First-principles data

Formula  System  Theory  Result
reconstructed clean monoclinic HfO2(001) after replacing O with S at a density of 11.4 per nm²  recoil ejection of S from the surface, 10.09 eV primary knock-on atom S, 1.84 Å deeper than the outermost atom, 6 S–Hf bonds to the slab, directed along the normal toward vacuum, 1.06 nm² cell, 0 K, one simulation  r2SCAN molecular dynamics  force pulling the S back (at 6.99 fs) 1.93 eV/Å; force pulling the S back (at 14.35 fs) 3.04 eV/Å; force pulling the S back (at 21.02 fs) 3.76 eV/Å; force pulling the S back (at 30.2 fs) 3.62 eV/Å; force pulling the S back (at 41.37 fs) 3.04 eV/Å; force pulling the S back (at 52.92 fs) 1.95 eV/Å
surface obtained by adding 7.2 S atoms per nm² to bare Mo(110)  recoil ejection of S from the surface, 6.345 eV primary knock-on atom S, 0.01 Å deeper than the outermost atom, 4 S–Mo bonds to the slab, directed along the normal toward vacuum, 0.84 nm² cell, 0 K, one simulation  r2SCAN molecular dynamics  force pulling the S back (at 8.87 fs) 3.98 eV/Å; force pulling the S back (at 19.83 fs) 3.77 eV/Å; force pulling the S back (at 35.2 fs) 1.79 eV/Å; force pulling the S back (at 53.36 fs) 0.95 eV/Å; force pulling the S back (at 83.08 fs) 0.38 eV/Å